Calculated properties

formula & symmetry & system & theory & remark & result \\
\hline
gaseous RhF⁻ & - & quartet, anion of: rhodium monofluoride & ωB97X-D3(BJ) & a ground state's spin is unsure & distance between Rh and F 2.069 Å \\
amorphous 1:1:2 indium-gallium-zinc oxide & - & O atom (neighbours Ga at 1.86 Å (which has 4 O), Zn at 1.93 Å (4 O), In at 2.08 Å (4 O); 2.6 Å from the defect) at interstitial H (charge -1; as H on metal; nearest metals Zn at 1.7 Å, In at 1.9 Å, Ga at 2.9 Å, Zn at 3.4 Å and Zn at 3.5 Å) & LAK ΔSCF on r2SCAN geometries & not checked against measurements; a learned potential made the glass; usually not the lowest form at this charge; without the cell's charged background, about 0.2 eV higher per unit of positive charge & O 1s XPS binding energy shift vs. the mean over O atoms in the defect-free film -0.02 eV \\
gas-phase reaction SiMe3(nBu) → SiHMe3 + C4H8 & - & C4H8: 1-butene & transition-state theory on CCSD(T)//PBE0-D3(BJ) & not checked against measurements & log10 of the high-pressure-limit unimolecular rate constant k∞ in s⁻¹ at 200 °C -26.8; log10 of the high-pressure-limit unimolecular rate constant k∞ in s⁻¹ at 300 °C -19.7; log10 of the high-pressure-limit unimolecular rate constant k∞ in s⁻¹ at 400 °C -14.7 \\
wurtzite Al$_{0.67}$Sc$_{0.33}$N alloyed with Zn and Hf at 8.33% and 8.33% of the cation sites, respectively & - & fully relaxed, single Al$_{24}$Sc$_{16}$Hf$_{4}$Zn$_{4}$N$_{48}$ SQS, single domain & PBEsol & not checked against measurements & piezoelectric stress constant e31 -0.82 C/m²; piezoelectric stress constant e15 -0.20 C/m²; e$_{31}$,f -4.61 C/m² \\
single N-for-O substitution in an amorphous oxide with cation composition In:Ga:Zn = 1:2:1 & - & at the oxygen site bound to gallium at 1.84 and 1.87 Å and to zinc at 2.33 Å before defect formation & HISS & a learned potential made the glass; not checked against measurements, and a related check on crystals missed; a single hole may be bound too weakly; one site in one model & defect correlation energy U_eff 0.87 eV \\
isolated N⁰–Lu⁰ atom pair & - & lowest-lying state found, classical elastic scattering, repulsive part of the interaction, vs. relative kinetic energy & scalar-relativistic MP2 & not checked against measurements; less sure, as one determinant describes the pair poorly & cross section for momentum transfer at an energy of 100 eV 2.58 Å²; cross section for momentum transfer at an energy of 300 eV 1.61 Å²; cross section for momentum transfer at an energy of 1000 eV 0.832 Å²; cross section for momentum transfer at an energy of 3000 eV 0.398 Å² \\
clean Si(111)-2×2 with adatoms & - & band of the scissor of SiH2 bonded to Cl and Si (one mode per cell) at the reacting site after the step SiH2Cl2(g) → SiH2Cl* + Cl* (at an adatom and the nearest rest atom (bare Si and bare Si)), in-plane cell area of 1.5 nm² & rev-vdW-DF2 & not checked against measurements; the product may have lower forms & IR intensity per cell with the field normal to the surface 14 km/mol \\
free-standing Hf$_{0.5}$Zr$_{0.5}$O$_{2}$ slab (parent phase: polar orthorhombic Pca21, orientation: (111), cation layers: 5) & - & P ∥ c, alternating Hf/Zr planes, 3 H$_{2}$O(ads)/45 Å² on each face & one-shot HSE06 on r2SCAN+rVV10 orbitals and geometries & not checked against measurements; sensitive to the arrangement of H; the k-mesh can miss a band edge & ionization energy at the positive polar face 5.96 eV; ionisation energy at the polarisation's negative face 7.75 eV; depth of the conduction band minimum below the vacuum level of the positive polar face 1.06 eV; electron affinity χ of the negatively poled surface 2.86 eV; calculated energy gap (counting any surface states) 4.89 eV \\
amorphous ternary oxide containing gallium and zinc in a mole ratio of 1 to 2 & - & O atom (bonded to 2 Ga at 1.80 to 1.81 Å), non-defective cell, melt-quench realization 2 & HSE06 on r2SCAN geometries & such values missed their lab check; a learned potential made the glass; the sign means little, as η is near 1 & ¹⁷O quadrupolar coupling constant C_Q -4.90 MHz \\
α-cristobalite SiO2(101) with 4.9 Si-CH3 per nm² & - & etch step (*O)3Si(CH3) + HF(g) → (*O)3SiF + CH4(g) (HF replacing CH3), surface area of 1.63 nm² per cell & rev-vdW-DF2//r2SCAN+rVV10 & not checked against measurements & adsorption energy E$_{ads}$ prior to reaction, with negative values for exothermic adsorption -0.43 eV; reaction energy from the separated reactants to the separated products -1.55 eV; energy of the adsorbed products relative to the separated reactants, before desorption -1.61 eV; E$_{des}$ of the gaseous product 0.06 eV \\
bare ($\bar{1}$11)-oriented monoclinic ZrO$_{2}$ surface & - & ordered monolayer of the thiol C10H5F17S (R-SH → RS* + H*, R = 1H,1H,2H,2H-perfluorodecyl, H* on a surface anion) & optB88-vdW on rev-vdW-DF2 geometries & not checked against measurements; a small difference, which magnifies errors; at one density or more, protons moved, so the layer isn't quite the equation's product & ΔE per added molecule (2.25 → 3.38 molecules/nm², ΔE < 0 favorable) -2.1 eV \\
CaAuAl & Pnma, orthorhombic & DFT-r2SCAN optimised structure, b$_{0}$ < a$_{0}$ < c$_{0}$ & r2SCAN + Boltzmann transport with a constant relaxation time & this method missed its lab check on Hall coefficients for a constant mean free path & normal Hall coefficient at 295 K (low field along a, negative for n-type conduction) 3.15 ×10⁻¹⁰ m³/C; ordinary Hall coefficient for B ∥ b and ω$_{cτ}$ ≪ 1 at 295 K (R$_{H}$ < 0 for electrons) -1.48 ×10⁻¹⁰ m³/C; normal Hall coefficient at 295 K in a weak magnetic field parallel to c (negative for n-type conduction) 2.81 ×10⁻¹⁰ m³/C; low-field ordinary Hall constant at 295 K, averaged over field directions (positive if hole-like) 1.49 ×10⁻¹⁰ m³/C \\
gaseous MoCpMe(CO) & - & name: carbonyl(cyclopentadienyl)(methyl)molybdenum & PBE0-D3(BJ)//ωB97X-D3(BJ) & not checked against measurements; a ground state's spin is unsure & VIE 6.97 eV; adiabatic ionisation potential (AIP) 6.23 eV; EA_v 1.01 eV; EA_adiab 1.23 eV \\
Ir_6 cluster on monolayer MoSe$_{2}$ & - & not reacted with the substrate & HSE06+D3(BJ)//r2SCAN+rVV10 & the same calculation in r2SCAN+rVV10 missed its lab check & energy of the heaped or upright form less the flat-lying form -1.43 eV \\
a-Al$_{2}$O$_{3}$ with a surface OH coverage of 7.2 per nm² & - & Mo(C6H6)2 adsorbed on a full inhibitor layer of (dimethylamino)trimethylsilane (bound by SiMe3(NMe2) + H* → SiC3H9* + C2H7N; 2.7 per nm²), less one molecule per cell,, 10 Pa gas pressure, 1.11 nm² cell & transition-state theory on rev-vdW-DF2//r2SCAN+rVV10 & not checked against measurements; a structure isn't fully relaxed; one patch of a glass that a learned potential made; the slab has a lower form; with estimated vibrations & log10 of the equilibrium site occupancy (fraction of sites) by the intact molecule at 250 °C, neglecting reactions -5.3 \\
m-hafnium oxide & - & C-on-O substitution complexed with a C-on-O substitution, charge 0, on the O site with 4 Hf at 2.14 to 2.25 Å and the O site with 3 Hf at 2.04 to 2.14 Å, atom: Hf with 5 O at 2.02 to 2.42 Å and 2 C at 2.14 to 2.18 Å, 2.1 Å from the defect & HSE06 ΔSCF on r2SCAN geometries & such values missed their lab check, which had only other elements; the frozen core may make Hf's shifts 10 to 20% too large & E$_{B}$(Hf 4f) − E$_{B}$(Hf 4f, perfect crystal) -1.39 eV \\
antipolar orthorhombic (Pbca) Hf0.5Zr0.5O2 with Sc on 6.25% of the cation sites and compensating vacancies on 1.56% of the O sites & - & clamped to the polar phase's (001) plane at 0% biaxial strain, in its own lowest orientation, one quasi-random Hf15Zr15Sc2O63 cell & LDA & not checked against measurements & energy relative to the polar orthorhombic Pca2_1 film -11.9 meV per formula unit \\
IrAl (CsCl prototype), Σ5 (310)[001] symmetric tilt GB, Ti on Al site & - & 1 solute atom per 0.85 nm² & PBEsol & not checked against measurements & free-surface minus interface segregation energy per solute atom (Rice-Wang, negative = embrittling), with the most stable site on either fracture surface -0.12 eV \\
interstitial fluorine in amorphous indium gallium zinc oxide (In:Ga:Zn = 1:4:1) & - & E$_{F}$ at the CBM, referenced to ½F$_{2}$ & HSE06 & a learned potential made the glass; not checked against measurements & SD of E$_{form}$ over sites (charge state -1) 0.32 eV \\
aqueous conversion of [Cu(CH3S)(H2O)4]⁺ (square pyramidal, doublet, ligand bound by 1 thiol S) to [Cu(CH3S)(H2O)5]⁺ (octahedral, doublet, ligand bound by 1 thiol S) & - & balanced by liquid water; ligand, in any protonation state: methanethiolate & LC-ωPBE-D3(BJ)/SMD//B3LYP-D4 with no outer waters & not checked against measurements & standard Gibbs energy change at 25 °C 10.8 kJ mol⁻¹ \\
isolated Br⁰–Sn⁰ atom pair & - & pair potential normalized to the Coulomb repulsion of the bare nuclei, lowest electronic state obtained & scalar-relativistic r2SCAN & not checked against measurements & screening function at an interatomic distance of 0.7 Å 0.0242; screening function at an interatomic distance of 0.8 Å 0.0169; screening function at an interatomic distance of 0.9 Å 0.0116; screening function at an interatomic distance of 1 Å 0.00810; screening function at an interatomic distance of 1.1 Å 0.00575; screening function at an interatomic distance of 1.2 Å 0.00413 \\
gas-phase dissociation WF5(NEt2) → WF5 + NEt2 & - & - & ωB97M-V//ωB97X-D3(BJ) & not checked against measurements & energy required to break the bond at T = 0 K 2.97 eV \\
Rh(EtCp)(cod) adsorbed on Rh(111) precovered with 1.3 (EtCp) per nm² & - & 1.57 nm² cell, cod: 1,5-cyclooctadiene & rev-vdW-DF2 & - & d$_{min}$(C–Rh), adsorbate C to surface Rh 2.25 Å; longest intra-adsorbate C-C bond length 1.54 Å; longest intra-adsorbate Rh-C bond length 2.40 Å \\
InGaZnO$_{4}$ (IGZO) & P2/m, monoclinic & Tc-on-Ga substitution, Ga and Zn ordered in rows, charge +3, spin 1/2, about Cs symmetry, nucleus: O with 1 Tc at 1.84 Å and 3 In at 2.34 to 2.38 Å, 1.84 Å from the atom with the most spin & HSE06 & - & ¹⁷O principal hyperfine coupling constant (smallest in magnitude) 8.32 MHz; intermediate-magnitude principal value of the ¹⁷O hyperfine tensor 14.9 MHz; largest-magnitude principal value of the ¹⁷O hyperfine tensor -36.1 MHz; core correction A$_{1c}$ to the ¹⁷O Fermi-contact hyperfine coupling 9.46 MHz \\
gas-phase dissociative ionization e⁻ + ZrCl3(Me-amd) → ZrCl2(Me-amd)⁺ + Cl + 2 e⁻ & - & Me-amd: N,N'-dimethylacetamidinato & B2GP-PLYP-D3(BJ)//ωB97X-D3(BJ) & not checked against measurements & thermodynamic threshold (T = 0 K) 10.60 eV \\
NiSi & Pnma & interstitial Sn & r2SCAN & not checked against measurements; it pushes an atom of Ni off its site & dissolution energy of Sn, referenced to bulk Sn 4.33 eV \\
CH$_{3}$N(CH$_{2}$)CH$_{3}$(ads) → CH$_{3}$N(CH$_{2}$)CH$_{2}$(ads) + H(ads) on Al-terminated RuAl(100) & - & - & optB88-vdW//rev-vdW-DF2 & the same calculation in rev-vdW-DF2 missed its lab check & intrinsic activation energy of the surface step, from the adsorbed reactant 1.44 eV \\
the reaction Si3H8* → SiH3SiHSiH3* + H* on Si-terminated tetragonal MoSi2(112) & - & - & optB88-vdW//rev-vdW-DF2 & not checked against measurements & energy of reaction with all species adsorbed separately -1.20 eV \\
Si$_{0.5}$Ge$_{0.5}$(100)-(2×1) with one Cl per dimer atom & - & etch step (*Ge)2GeCl2 + HCl(g) → (*Ge)GeCl3 + *GeH (HCl breaking the Ge-Ge back bond; once the site has reacted with 1 Cl2), at a site where one Ge atom starts bonded to Cl at 2.14, Cl at 2.25, Ge at 2.43, Ge at 2.53 Å, 1.22 nm² cell & transition-state theory on r2SCAN+rVV10 & this method missed its lab check on barriers; includes the strain of a crowded layer; one random arrangement of the alloy & log10 of the reaction rate per free site (s⁻¹) from the gas at 1 Torr and 25 °C -13.1; log10 of the reaction rate per free site (s⁻¹) from the gas at 1 Torr and 250 °C -6.0; log10 of the reaction rate per free site (s⁻¹) from the gas at 1 Torr and 600 °C -2.1; common logarithm of the elementary-step rate constant in s⁻¹ at 25 °C, referenced to the adsorbed state -8.3; common logarithm of the elementary-step rate constant in s⁻¹ at 250 °C, referenced to the adsorbed state 0.5; common logarithm of the elementary-step rate constant in s⁻¹ at 600 °C, referenced to the adsorbed state 5.2 \\
CaCd2 & P63/mmc & r2SCAN structure & PBEsol + Boltzmann transport with a constant mean free path & the same calculation in r2SCAN missed its lab check & normal Hall coefficient at 295 K (low field along a, negative for n-type conduction) 6.75 ×10⁻¹⁰ m³/C; normal Hall coefficient at 295 K in a weak magnetic field parallel to c (negative for n-type conduction) 1.57 ×10⁻¹⁰ m³/C; low-field ordinary Hall constant at 295 K, averaged over field directions (positive if hole-like) 5.02 ×10⁻¹⁰ m³/C \\
AlN (aluminum nitride) & P6$_{3}$mc, hexagonal & ordered alloy formed by replacing 1 out of every 8 Al atoms with Sn, wurtzite, charge-neutral Al$_{7}$SnN$_{8}$ supercell, space group P3m1, uniaxial tension along [0001], other stress components relaxed & r2SCAN & run without spin, though a magnetic state lies lower at the highest stress & transverse strain along [2$\bar{1}$$\bar{1}$0] at 1% tensile strain -0.2 %; transverse strain along [2$\bar{1}$$\bar{1}$0] at 2.5% tensile strain -0.5 %; transverse strain along [2$\bar{1}$$\bar{1}$0] at 5% tensile strain -1.0 %; transverse strain along [2$\bar{1}$$\bar{1}$0] at 7.5% tensile strain -1.2 %; transverse strain along [2$\bar{1}$$\bar{1}$0] at 10% tensile strain -1.5 %; transverse strain along [2$\bar{1}$$\bar{1}$0] at 11.2% tensile strain -1.6 % \\
4H-SiC & P63mc & Fe on Si's site, 4H polytype, charge -1, spin 5/2, on the hexagonal site of Si, about C3v symmetry, nucleus: Fe with 4 C at 2.00 to 2.01 Å, part of the defect and with the most spin & PBEsol on HSE06 geometries & - & Voronoi atomic spin population ρ 3.542 electrons \\